compound, space group, method, result
orthorhombic AuAl, Pnma, DFT-r2SCAN, mean force-constant self-term for Au 104 N/m; mean force-constant self-term for Al 100 N/m
orthorhombic Mg2ZnF6, Pnnm, DFT-r2SCAN, mean force-constant self-term for Mg 188 N/m; mean force-constant self-term for Zn 199 N/m; mean force-constant self-term for F 121 N/m
tetragonal MgPtTeO6, P42nm, DFT-r2SCAN, mean force-constant self-term for Mg 203 N/m; mean force-constant self-term for Pt 673 N/m; mean force-constant self-term for Te 651 N/m; mean force-constant self-term for O 265 N/m
Na2ZnB6O11, C2/c, DFT-r2SCAN, mean force-constant self-term for Na 42 N/m; mean force-constant self-term for Zn 204 N/m; mean force-constant self-term for B 628 N/m; mean force-constant self-term for O 433 N/m